{"formula": "FePtPdNi", "sg": "Pmmm", "xc": "EAM (force field)", "shear modulus (Hill average) [GPa]": 52.19, "Young's modulus (Hill average) [GPa]": 143.7}